First-principles data

* BaSrTi2O6 (Amm2, #38), Ni dopant on a Ti site, 1/8 substitution: HSE06 calculated HOMO-LUMO gap 1.667 eV
* Sn3Si3Ge10 (Imm2, #44): HSEsol (remark: doubtful: the step to a band edge, which was taken from another method's bands, may not hold here) calculated HOMO-LUMO gap 0.000 eV
* InGa4AlN6 (P3m1, #156), Fe dopant on a Ga site (site 2 of 4), doped with 25% iron: PBE+U (remark: doubtful: the moment doesn't fit the electron count, so bands are partly filled on this k-mesh) calculated HOMO-LUMO gap 0.000 eV
* Sn2GeSi7 (Imm2, #44): LDA calculated HOMO-LUMO gap 0.000 eV
* TlBiSeTe (R3m, #160), neutral Te on the Tl site, simulation box of 28 atoms: PBEsol calculated HOMO-LUMO gap 0.000 eV
* Cd5HgS3Te3 (P3m1, #156), Bi dopant on a Te site (site 2 of 3), 1/9 substitution: r2SCAN (remark: doubtful: the moment doesn't fit the electron count, so bands are partly filled on this k-mesh) calculated HOMO-LUMO gap 0.000 eV
* BeTeO4 (I-4, #82), neutral O monovacancy, simulation box of 30 atoms: PBEsol calculated HOMO-LUMO gap 1.868 eV
* In3Ga2Sb5 (Cm): r2SCAN calculated HOMO-LUMO gap 0.055 eV